{"formula": "TiIr2Ga", "sg": "I4/mmm", "xc": "PET-OMat-S (machine-learned potential)", "C44 [GPa]": 95.95, "ν (Hill average)": 0.329, "polycrystalline P-wave velocity [km/s]": 4.898, "transverse wave speed c_T in a polycrystalline solid [km/s]": 2.473, "θ_D from elastic constants [K]": 337.5}
{"formula": "In2AlNAs2", "sg": "I-4m2", "xc": "DFT (PBEsol)", "C44 [GPa]": 42.55, "ν (Hill average)": 0.313, "Vickers hardness (empirical model) [GPa]": 5.090, "polycrystalline P-wave velocity [km/s]": 4.805, "transverse wave speed c_T in a polycrystalline solid [km/s]": 2.505, "θ_D from elastic constants [K]": 299.4}
{"formula": "LuCoIn5", "sg": "P4/mmm", "xc": "MACE-MPA-0 (machine-learned potential)", "C44 [GPa]": 30.03, "ν (Hill average)": 0.301, "polycrystalline P-wave velocity [km/s]": 3.629, "transverse wave speed c_T in a polycrystalline solid [km/s]": 1.936, "θ_D from elastic constants [K]": 228.7}
{"formula": "Mg3ZnSn2O8", "sg": "R-3m", "xc": "PET-OMAD-S (machine-learned potential)", "C44 [GPa]": 73.06, "ν (Hill average)": 0.281, "polycrystalline P-wave velocity [km/s]": 7.026, "transverse wave speed c_T in a polycrystalline solid [km/s]": 3.880, "θ_D from elastic constants [K]": 572.7}
{"formula": "Li2CdPbO4", "sg": "I-42m", "xc": "SevenNet-0 (machine-learned potential)", "remark": "doubtful: it relaxed to a cell whose proportions differ from the given one's by over 8%", "C44 [GPa]": 32.53, "ν (Hill average)": 0.334, "polycrystalline P-wave velocity [km/s]": 3.879, "transverse wave speed c_T in a polycrystalline solid [km/s]": 1.937, "θ_D from elastic constants [K]": 268.4}
{"formula": "ScPdCuZn", "sg": "F-43m", "xc": "DFT (PBEsol)", "C44 [GPa]": 50.19, "Drude ħω_p (rms average over x, y and z) [eV]": 6.058, "ρ × λ (directional average) [10⁻¹⁶ Ω m²]": 8.686, "ν (Hill average)": 0.390, "polycrystalline P-wave velocity [km/s]": 4.609, "transverse wave speed c_T in a polycrystalline solid [km/s]": 1.959}
{"formula": "Zr2RuRh", "sg": "Fm-3m", "xc": "DFT (PBEsol)", "C44 [GPa]": 57.90, "Drude ħω_p (rms average over x, y and z) [eV]": 5.132, "ρ × λ (directional average) [10⁻¹⁶ Ω m²]": 9.319, "ν (Hill average)": 0.393, "polycrystalline P-wave velocity [km/s]": 5.126, "transverse wave speed c_T in a polycrystalline solid [km/s]": 2.155}
{"formula": "Hg4S2SeTe", "sg": "I-42m", "xc": "Stillinger-Weber (force field)", "C44 [GPa]": 23.90, "ν (Hill average)": 0.344, "polycrystalline P-wave velocity [km/s]": 3.209, "transverse wave speed c_T in a polycrystalline solid [km/s]": 1.564, "θ_D from elastic constants [K]": 172.6}